Calculated properties

[DFT (r2SCAN)] interstitial H at the asymmetric 70° grain boundary (10 -6 -4 1)/(8 -6 -2 -9) in hcp Ru, site ranked 2 of 112 from the most stable by a learned potential, 0.99 solute atoms per nm² (remark: not checked against measurements): segregation energy relative to the most stable bulk Ru site (negative = bound) = -0.32 eV